When holes trapped by the film itself in a-Al2MgO4 is calculated with HSE06 (remark: this method failed its lab check; a learned potential made the glass), the σ of ε(+2/+1) − E_VBM over sites is 0.29 eV, the σ of ε(+1/0) − E_VBM over sites is 0.19 eV and the σ of ε(+2/0) − E_VBM over sites is 0.20 eV. We ran HSE06 on a-GeTe4 (remark: a learned potential made the glass) and found that its calculated E_gap (excl. tail states) is 1.271 eV.